According to r2SCAN meta-GGA, CsRbS (cesium rubidium sulfide) (P63/mmc, hexagonal) has a computed smallest direct band-gap energy E_g,dir of 2.96 eV.

According to HSE06 hybrid DFT, lithium triborate (LiB3O5) (Cmc21, orthorhombic) has a computed smallest direct band-gap energy E_g,dir of 9.74 eV. Measurements on LiB3O5 (Pna21) find a band gap of 7.75 eV (298 K, direct).

According to HSE06 hybrid DFT, Au4P2S6 (P-1) has a computed smallest direct band-gap energy E_g,dir of 1.65 eV.

According to HSE06 hybrid DFT, V2MoO8 (P1) has a computed smallest direct band-gap energy E_g,dir of 2.95 eV.

According to HSE06 hybrid DFT, LuBiCl6 (C2) has a computed smallest direct band-gap energy E_g,dir of 5.05 eV.

At the r2SCAN+U level, RbCoO2 (rubidium cobalt oxide) (Pna21, orthorhombic) shows a computed smallest direct band-gap energy E_g,dir of 1.72 eV.

According to HSE06 hybrid DFT, Th3Pt3Sb4 (thorium platinum antimonide) (I-43d, cubic) has a computed smallest direct band-gap energy E_g,dir of 1.43 eV.

According to HSE06 hybrid DFT, potassium pyrocarbonate (K2C2O5) (P21, monoclinic) has a computed smallest direct band-gap energy E_g,dir of 7.06 eV.

According to HSE06 hybrid DFT, NaAgAl2Te4 (I-4) has a computed smallest direct band-gap energy E_g,dir of 2.44 eV.

At the HSE06 hybrid DFT level, KB2PO6 (P21) shows a computed smallest direct band-gap energy E_g,dir of 8.18 eV.

At the r2SCAN+rVV10 level, LiMnP (lithium manganese phosphide) (Imma, orthorhombic) shows a computed smallest direct band-gap energy E_g,dir of 0.99 eV.

According to HSE06 hybrid DFT, Si2O3(SO4) (C2) has a computed smallest direct band-gap energy E_g,dir of 7.56 eV, a ρ of 2.22 g cm⁻³ and a signed distance to the hull of all other phases (positive above) of -22 meV atom⁻¹.

According to HSE06 hybrid DFT, SrPb2I6 (strontium lead iodide) (P-31m, trigonal) has a computed smallest direct band-gap energy E_g,dir of 3.47 eV.

At the HSE06 hybrid DFT level, lithium cobalt oxide (LiCoO2) (P-1, triclinic) shows a computed smallest direct band-gap energy E_g,dir of 2.04 eV.

According to HSE06 hybrid DFT, Na2ScInBr6 (sodium scandium indium bromide) (C2/m, monoclinic) has a computed smallest direct band-gap energy E_g,dir of 2.23 eV.

According to r2SCAN meta-GGA, Cs3AgC4 (R-3m) has a computed smallest direct band-gap energy E_g,dir of 3.31 eV.

At the HSE06 hybrid DFT level, boron oxyfluoride (BOF) (Pbca, orthorhombic) shows a computed smallest direct band-gap energy E_g,dir of 11.33 eV.

At the HSE06 hybrid DFT level, sulfur trioxide (SO3) (P31, trigonal) shows a computed smallest direct band-gap energy E_g,dir of 7.40 eV.

At the HSE06 hybrid DFT level, Cs2MgF4 (cesium magnesium fluoride) (I4/mmm, tetragonal) shows a computed smallest direct band-gap energy E_g,dir of 8.38 eV, a ρ of 4.59 g cm⁻³ and a signed distance to the hull of all other phases (positive above) of 5 meV atom⁻¹.

At the HSE06 hybrid DFT level, LuCuAu2Cl6 (lutetium copper gold chloride) (P-1, triclinic) shows a computed smallest direct band-gap energy E_g,dir of 3.62 eV.

At the HSE06 hybrid DFT level, Cs3Au2N3 (cesium gold nitride) (P-3m1, trigonal) shows a computed smallest direct band-gap energy E_g,dir of 2.98 eV.

At the DFT (PBE) level, RbScTe2 (rubidium scandium telluride) (R-3m, rhombohedral) shows a computed smallest direct band-gap energy E_g,dir of 1.34 eV.

According to HSE06 hybrid DFT, RbNa2HoBr6 (rubidium sodium holmium bromide) (C2, monoclinic) (remark: 4f levels left out) has a computed smallest direct band-gap energy E_g,dir of 5.84 eV.

At the r2SCAN meta-GGA level, La3CO2I3 (P-1, triclinic) shows a computed smallest direct band-gap energy E_g,dir of 1.19 eV.